PuScNa₂O₆ (R3̄) by r2SCAN+U => volume 12.7 Å³/atom
InNi₂Sc₈ (C2/m) by r²SCAN => principal EFG component Vzz at the Ni site 6.57 ×10²¹ V/m², asymmetry parameter η of the Ni EFG tensor 0.55, abs(CQ) for Ni 25.7 MHz, highest zero-field quadrupole resonance frequency of the Ni nuclei 13.5 MHz, principal EFG component Vzz at the In site -2.08 ×10²¹ V/m², asymmetry parameter η of the In EFG tensor 0.88
Na3Ni3IO8 (R-3m) by r2SCAN+U shifted to the HSE06 gap => calculated offset of the absorption onset above the band gap 0.91 eV, energy at which direct absorption first reaches 10 per micrometre 5.19 eV, direct contribution to the absorption coefficient at 589 nm 0.00 per μm, photovoltaic efficiency limit of a 0.5 μm film from direct optical transitions 3.4 %
ZrHf₃C₂Se₂ (P3m1) by r²SCAN => G-modulus 118 GPa, modulus of elasticity 286 GPa, Poisson ratio 0.21, density ρ 10.5 g cm⁻³, bulk modulus 166 GPa, universal anisotropy index (5G_V/GR + KV/KR − 6) 0.05
IrRhWV (I4̄m2) by r²SCAN => compression modulus 308 GPa
KCa12Si4O18(SO4)2F (R-3m) by r²SCAN => effective mass of holes in the a–b plane 7.8 m_0
Sn₃PdMg (C2/m) by r²SCAN => plasma frequency 4.23 eV, rms Fermi velocity ⟨v_F²⟩^(1/2) 7.16 ×10⁵ m/s, λ × ρ0 20.9 ×10⁻¹⁶ Ω m², plasma frequency along the direction where it is lowest 3.35 eV, maximum Drude plasma frequency 5.30 eV, ρλ product along the best axis 14.3 ×10⁻¹⁶ Ω m²
Pt₂Ir₄Rh₃ (C2/m) by r²SCAN => shortest Ir–Ir bond length 2.65 Å, minimum Rh–Ir interatomic distance 2.65 Å, minimum Rh–Pt interatomic distance 2.71 Å